## Si–Si oxidation by ClO⁻(aq) in silicon modeled as the Si(SiH$_{3}$)(OH)$_{2}$-SiH$_{3}$ cluster, 3 further explicit waters, etchant at 1 mol/L, one-step oxidation
ωB97M-V/SMD//B3LYP-D4 results
remark: this method missed its lab check
Gibbs free energy of the reactant complex relative to the separated reactants at 25 °C: 12.0 kJ mol⁻¹
Gibbs energy of the transition state relative to the separated reactants (2 Si-O bonds form, Si-Si breaks and O-Cl breaks, 25 °C): 39.6 kJ/mol
product-complex free energy at 25 °C, referenced to the free reactants: -516.8 kJ mol⁻¹

## HfO2 (Pca21), Al on Hf's site next to Ti on Hf's site, in its lowest form at each charge
HSE06 results
remark: the pair may not be bound; the supercell may bias an open shell's anisotropy; it may have changed its form; not checked against measurements
E$_{form}$(ε$_{biax}$ = -2%) − E$_{form}$(ε$_{biax}$ = 0), (001) plane, q = -2, E$_{F}$ = E$_{V}$: -157 meV